Simulation summary

| Formula | Case | Theory | Remark | Nuclear quadrupole coupling constant C_Q of ¹⁷O [MHz] |
|---|---|---|---|---|
| amorphous InGaZnO4 (cooled at 270 K/ps) | O atom (bonded to 2 In and 1 Zn at 1.93 to 2.13 Å), defect-free, quenched sample 6 | r²SCAN with semicore states | such values missed their lab check; a learned potential made the glass | 3.71 |